PBEsol ΔSCF on r²SCAN geometries predicts that the tantalum-vacancy pair (Ta_Sn–Va_Sn) in rutile SnO2 (P42/mnm) (charge -3, atom: Ta with 6 O at 1.83 to 2.15 Å, part of the defect) (remark: such values missed their lab check, which had only other elements; the frozen core may make Ta's shifts 10 to 20% too large) has a Ta 4f BE shift referenced to the tantalum-on-tin defect with charge +1 of -2.11 eV.
RPBE//rev-vdW-DF2 predicts that MoCl2(ads) → MoCl(ads) + Cl(ads) on Mo(110) at a Cl precoverage of 7.1 nm⁻² (1.12 nm² cell) (remark: the layer rearranges into a higher form than its reference, and a lower one may exist; the saddle has no imaginary mode on a rigid slab) has an activation barrier relative to the adsorbed reactant of 0.56 eV and a reverse activation energy relative to the separately adsorbed products of 0.55 eV.
r²SCAN with HSE06 band edges predicts that lithium in an interstitial position (Li_i) in 2H-AlN (remark: a lower state may be missing; a further charge may be stable) has a q_max (stable charge states) of 1 e and a lowest stable charge state of 0.00 e.
PBE0-D3(BJ) on r²SCAN+rVV10 geometries predicts that the reaction Si-O + NH3 → Si-NH2 + H-O of one molecule with one Si-O bond in F-doped silicon oxide (SiOF) with 7 at.% F (amorphous Si36F8O68 model) (at one 1.62 Å bond picked as typical, with the attacked Si bonded to 4 O, and the leaving O to 2 Si at an angle of 141° to the bond) (remark: barely checked against measurements; the glass is a bond-switching model; probably about 0.2 eV too low, to judge by coupled cluster on molecules) has a transition-state energy relative to the gas-phase molecule and pristine glass of 1.50 eV and an activation barrier ΔE‡ referenced to the molecule's most stable precursor state at the bond of 1.90 eV.
r²SCAN+rVV10 gives the reaction O(surface) + 2 HF(g) → 2 F(surface) + H2O(g) on rearranged fluorinated monoclinic HfO2(-111) with surface F, after 2-for-1 replacement of oxygen by fluorine (1.5 O replaced per nm²) (1.31 nm² cell) (remark: not checked against measurements; a rebuilt layer, which a real surface needn't reach) an average reaction energy from zero to this coverage of -1.32 eV and an average reaction energy from 0.8 per nm² to this coverage of -1.33 eV.
r²SCAN+rVV10 predicts that wurtzite-structure AlN containing 4.17 at.% strontium and 4.17 at.% hafnium relative to total cations (stress-free, one quasi-random Al44Sr2Hf2N48 cell) has an average volume per cation of 21.73 Å3, an axial ratio of 1.589 and a mean u parameter of 0.3841.
r²SCAN predicts that a Ga atom (neighbours O at 1.80, 1.83, 1.83 and 1.89 Å; nearest metal Zn at 2.90 Å; 4.4 Å from the defect) at an O vacancy holding two H (charge +1; as H2; the missing O was bonded to 1 In, 1 Ga and 1 Zn; nearest metals In at 2.1 Å, Zn at 2.4 Å, Zn at 2.9 Å, Ga at 3.0 Å and Ga at 3.2 Å) in amorphous InGaZnO4 quenched at 3 K/ps (remark: not checked against measurements; a learned potential made the glass; it may ionize in a larger cell; this method's Ga and In couplings were 30 to 70% too small in two measured radicals; the isotropic part lacks core polarization; this form is never the stable one in HSE06) has an a_iso for ⁶⁹Ga of 124 MHz, a principal ⁶⁹Ga hyperfine coupling constant of smallest magnitude of 120 MHz, a ⁶⁹Ga hyperfine coupling Ayy (intermediate-magnitude principal value) of 120 MHz and a principal ⁶⁹Ga hyperfine coupling constant of largest magnitude of 133 MHz.
r²SCAN + a Boltzmann size-effect model gives A15 Mo3Ge ((001) top surface, current along [100], single crystal with fully diffuse surfaces) (remark: not checked against measurements; its bulk resistivity comes from a calculation that missed its lab check) a film resistivity ρ at t = 5 nm, T = 295 K of 25.1 uOhm cm, a film resistivity ρ at t = 10 nm, T = 295 K of 20.0 uOhm cm and a film resistivity ρ at t = 20 nm, T = 295 K of 17.4 uOhm cm.
HSE06 on r²SCAN geometries gives an O atom (bonded to 1 In, 1 Ga and 2 Zn; 3.46 Å from the defect) at an O vacancy holding one H (charge +1; as H on metal; the missing O was bonded to 3 In and 1 Zn; nearest metals Zn at 1.9 Å, In at 2.2 Å, In at 2.3 Å, In at 2.7 Å and Zn at 3.6 Å) in a-InGaZnO (In:Ga:Zn = 1:1:2) (remark: such values missed their lab check; a learned potential made the glass; includes a lasting rearrangement of the glass) a ¹⁷O quadrupolar coupling constant C_Q of -1.86 MHz.
HSE gives an oxygen interstitial (O_i) in quartz (SiO2) (P3221) (charge +1, spin 1/2, about C1 symmetry, nucleus: O with 2 Si at 1.58 to 1.64 Å, 3.59 Å from the atom with the most spin) a ¹⁷O A-tensor eigenvalue of smallest magnitude of 3.31 MHz, a ¹⁷O HFC principal value Aii (second largest in magnitude) of 3.52 MHz, a ¹⁷O A-tensor eigenvalue of largest magnitude of -9.16 MHz and a core correction A1c to the ¹⁷O Fermi-contact hyperfine coupling of 3.16 MHz.
r²SCAN+rVV10 gives tetragonal (P42/nmc) ZrO2 with La on 12.5% of the cation sites and compensating vacancies on 3.12% of the O sites, with the dopants clustered on neighbouring sites (stress-free, Zr28La4O62 cell) (remark: the tetragonal cell is distorted, and is tetragonal only on average) a mean net Bader charge of La of 2.14 e, a mean net Bader charge of Zr of 2.69 e and a mean net Bader charge of O of -1.35 e.
r²SCAN+rVV10 gives the reaction Si-H + H2O → Si-OH + H2 of one molecule with one Si-H bond in silicon-rich hydrogenated amorphous silicon nitride (SiN:H) with 13% H (modelled as Si52N56H16) (at one 1.48 Å bond picked as typical, with the attacked Si bonded to 1 H, 2 N and 1 Si, and the leaving H to 1 Si, at the transition state) (remark: the glass is a bond-switching model) a ν_imag (rest of the glass frozen) of 1134 cm⁻¹, an internuclear distance r between the attacked silicon and the leaving hydrogen of 1.75 Å, a distance from the molecule-derived O to the attacked Si site of 1.84 Å, an O(molecule)–H(transferred) distance of 1.25 Å and a separation between the leaving and transferred hydrogen atoms of 0.97 Å.
r²SCAN predicts that the Σ37 (743)[-111] symmetric tilt grain boundary in fcc Al (remark: this method missed its lab check) has a GBE of 0.642 J/m2 and an excess volume per unit area of 0.41 Å.
r²SCAN on r²SCAN+rVV10 geometries gives a free-standing (001) slab of polar orthorhombic (Pca21) Hf0.5Zr0.5O2 with 6 cation layers (polar axis c, Hf and Zr in alternate planes, with 2 NH3 taken up on each face per 26 Å² cell, faces named by its polarization as cut) (remark: not checked against measurements; the film left that phase as it relaxed, and what it became depends on the search) a slab energy in excess of the bulk crystal and free NH3 at 0 K, divided by the total area of both surfaces of 0.637 J/m2 and a formation energy relative to monoclinic P21/c bulk and gas-phase NH3 at 0 K of 230.5 meV per cation.
PBEsol on r²SCAN geometries gives substitutional Ru on the W site in amorphous Ni55W45 (mean over sites) (remark: not checked against measurements; a learned potential made the glass; only 1 site gave a value) a site-substitution energy against elemental bulk Ru and W of 0.12 eV.
r²SCAN gives an O atom (bonded to 3 Ga at 1.83 to 1.90 Å) in amorphous GaZnO_x (Ga/Zn = 5/1) (defect-free, quenched sample 1) (remark: such values missed their lab check; a learned potential made the glass) a ¹⁷O quadrupolar coupling constant C_Q of 6.66 MHz and an electric field gradient asymmetry parameter of 0.39.
HSE06 on r²SCAN geometries gives an In atom (bonded to 5 O; 3.25 Å from the defect) at an O vacancy holding one H (charge +1; as H on metal; the missing O was bonded to 1 In, 2 Ga and 1 Zn; nearest metals Ga at 1.8 Å, Zn at 2.0 Å, Ga at 2.3 Å, In at 2.6 Å and In at 3.3 Å) in a-InGaZnO (In:Ga:Zn = 2:1:3) (remark: such values missed their lab check, which had only other elements; a learned potential made the glass) an indium-115 quadrupolar coupling C_Q of -206 MHz.
HSE gives La3Os (Pnma) (r2SCAN structure, axes c < a < b) an areal ballistic conductance for transport normal to the (111) plane of 0.218 ×10¹⁵ S/m².
harmonic transition-state theory on optB88-vdW//rev-vdW-DF2 predicts that the surface reaction Al(CH3)3Cl(ads) + Rh(PF3)2(ads) → Rh(CH3)(PF3)2(ads) + Al(CH3)2Cl(ads) on Rh(211) (remark: the same calculation in rev-vdW-DF2 missed its lab check on barriers; a pose with a barely broken bond is lower; only an estimate, as no saddle converged) has a log10 of the forward reaction rate per site in s⁻¹ at unit coverages and 200 °C of 0.7, a log10 of the forward reaction rate per site in s⁻¹ at unit coverages and 300 °C of 2.6 and a log10 of the forward reaction rate per site in s⁻¹ at unit coverages and 400 °C of 3.9.
HSE06 on r²SCAN geometries gives a Ga atom (neighbours O at 1.85, 1.88, 1.90, 2.00 and 2.25 Å; nearest metal Zn at 2.88 Å; 3.88 Å from the defect) at an O vacancy (charge +1; the missing O was bonded to 3 Ga; nearest metals Ga at 1.7 Å, Ga at 1.9 Å, Ga at 2.2 Å, Ga at 3.4 Å and Ga at 3.5 Å) in a-InGaZnO (In:Ga:Zn = 1:3:2) (remark: a learned potential made the glass; this form is never the stable one in HSE06) a s-like net spin within the atom's PAW radius of 0.001 electrons, an on-site p spin magnetisation within the PAW radius of 0.001 electrons and a spin-up minus spin-down d occupation in the atom's PAW sphere of 0.000 electrons.
B2GP-PLYP-D3(BJ)//ωB97X-D3(BJ) gives gaseous Cu(OH)2 (name: dihydroxocopper) (remark: not checked against measurements; the double hybrid and the other functionals disagree) a vertical electron affinity of 3.14 eV, an EA_ad of 3.30 eV and a VDE (anion) of 3.60 eV.
DD-r²SCAN gives gold in an interstitial position (Au_i) in beta-Si3N4 (net spin 0 μB at charge +1 and 1 μB at charge 0) (remark: such values missed their lab check) a relaxation energy in charge state +1, from the equilibrium geometry of charge state 0 of 0.94 eV, a Huang–Rhys factor for lattice relaxation after the charge-state change 0 → +1, evaluated in charge state +1 of 14, a 1D effective phonon energy ħΩ, charge +1, +1/0 CCD of 60 meV, a relaxation energy in charge state 0, from the equilibrium geometry of charge state +1 of 1.01 eV, a Huang–Rhys factor for lattice relaxation after the charge-state change +1 → 0, evaluated in charge state 0 of 15 and a 1D effective phonon energy ħΩ, charge 0, +1/0 CCD of 60 meV.
r²SCAN predicts that BaPtSn3 (I4mm) (r2SCAN structure) has an areal ballistic conductance for transport normal to the (001) plane of 0.287 ×10¹⁵ S/m², an areal ballistic conductance for transport normal to the (100) plane of 0.367 ×10¹⁵ S/m², an areal ballistic conductance for transport normal to the (110) plane of 0.364 ×10¹⁵ S/m², an areal ballistic conductance for transport normal to the (101) plane of 0.364 ×10¹⁵ S/m² and an areal ballistic conductance for transport normal to the (111) plane of 0.363 ×10¹⁵ S/m².
r²SCAN+rVV10 predicts that wurtzite Al0.75Sc0.25N with Gd on 8.33% of the cation sites (stress-free, one quasi-random Al32Sc12Gd4N48 cell) has an average volume per cation of 23.60 Å3, an axial ratio of 1.538 and a mean u parameter of 0.3943.
ωB97X-D3(BJ) predicts that the reactant complex of the gas-phase oxidative addition Ir(EtCp) + CH3CH2I → Ir(C2H5)(EtCp)I (triplet) has a ΔS with respect to the free reactants at 298 K and 1 bar of -171.6 J/(mol K), an overall charge on the first reactant's atoms by Hirshfeld (stockholder) partitioning of -0.20 e and a fragment spin population of reactant 1 of 1.83.
r²SCAN+rVV10 predicts that the reaction SnCl4 → SnCl3* + Cl* on pristine Si(100) with tilted dimers in a p(2×2) arrangement (1.18 nm² cell) has a newly formed Sn-Si bond length in the product of 2.72 Å and a newly formed Cl-Si bond length in the product of 2.08 Å.
r²SCAN+rVV10 predicts that wurtzite-structure AlN containing 12.5 at.% gallium and 12.5 at.% lanthanum relative to total cations (stress-free, one quasi-random Al36Ga6La6N48 cell) has an effective coordination number of aluminum of 4.0, a mean bond distance of Al to its bonded neighbours of 1.909 Å, an effective coordination number of lanthanum of 3.9, a mean bond distance of La to its bonded neighbours of 2.313 Å, an effective coordination number of gallium of 3.9 and a mean bond distance of Ga to its bonded neighbours of 1.975 Å.
r²SCAN+rVV10 predicts that single Sb atom on freestanding pristine monolayer 1T-PtS2 (where it lands) (remark: this method missed its lab check) has a perpendicular distance from the mid-plane of the sheet of 2.43 Å.
DD-RSH-CAM gives sodium in an interstitial position (Na_i) in α-SnO (remark: a lower state may be missing; this method missed its lab check) a q_max (stable charge states) of 1 e and a lowest stable charge state of 0.00 e.
DFT-LDA predicts that Ta/N co-substituted polar orthorhombic ZrO2, Ta at 12.5% of the cation sublattice and N at 6.25% of the anion sublattice (stress-free, one quasi-random Zr28Ta4O60N4 cell, uniform polarization reversal with oxygen crossing the cation planes, through Pbcm) (remark: the same calculation in r2SCAN+rVV10 missed its lab check; real films switch at far lower fields) has an intrinsic coercive field from the maximum slope of the switching path, forward of 15.8 MV/cm and an Ec,int from the path's maximum slope, backward direction of 15.3 MV/cm.
HSE gives a cobalt substitutional on zirconium (Co_Zr) in monoclinic ZrO2 (P21/c) (with the pure elements as reservoirs) (remark: a hybrid suits this metal reservoir poorly; not checked against measurements) a formation energy with the Fermi level at midgap of 7.57 eV, an energetically most favorable charge state, Fermi level halfway between VBM and CBM of -2 e, a formation energy at the VBM for charge state +3 of 7.38 eV, a formation energy at the VBM for charge state +2 of 7.87 eV, a formation energy at the VBM for charge state -1 of 10.75 eV and a formation energy at the VBM for charge state -2 of 12.83 eV.
HSE predicts that a Si dangling bond (backed by two O and one Ge) near the interface of SiO2 on Ge(001) (1.1 Å into the amorphous SiO2 from interface 2, total charge 0, reaction: Si-H → bare Si + H in a nearby bond) (remark: one path at one site in one model; a route with other bond changes is lower; this method missed its lab check) has a barrier for the forward reaction of 3.47 eV and a reverse barrier of 0.96 eV.